{"compound": "CdHgZn2S4", "space_group": "P3m1", "method": "LDA", "remark": "without LO-TO splitting", "maximum zone-center phonon frequency (no LO-TO splitting) [1/cm]": 347}
{"compound": "Rb2FBr", "space_group": "P4/mbm", "method": "PBE+D3(BJ)", "calculated band-gap energy [eV]": 3.6}
{"compound": "Cd2STe", "space_group": "P3m1", "system": "+1% uniaxial strain along [11-20]", "method": "HSE06", "calculated minimum vertical band gap [eV]": 0.848}
{"compound": "NiAl3", "space_group": "I4/mmm", "method": "PBEsol", "density [g/cm3]": 4.172, "mean nearest-neighbor separation [angstrom]": 2.692, "lattice parameter a [angstrom]": 3.807, "cell length c [angstrom]": 7.670, "Ni-site bond length averaged over the 12 nearest neighbours [angstrom]": 2.699, "lab value": "NiAl3 (Pnma): density = 4 g/cm³"}